Simulation summary

formula, case, functional, remark, log10 uptake rate on Cu(111) minus log10 uptake rate on Al2O3 at 150 °C, log10 uptake rate on Cu(111) minus log10 uptake rate on Al2O3 at 250 °C
bare Cu(111) versus amorphous Al2O3 with 7.2 OH per nm², "initial uptake of trimethylaluminium after the inhibitor acetic acid (100 Pa; a full layer wherever it stays), precursor at 10 Pa", transition-state theory on rev-vdW-DF2//r2SCAN+rVV10 (no better than guessing on published processes), "this method missed its lab check on sticking probabilities; first steps on ideal surfaces, not a film's selectivity; one patch of a glass that a learned potential made; the slab has a lower form; this approach missed its lab check on selectivity; uptake on Al2O3 is rough; uptake on Cu(111) is rough", 2.4, 2.2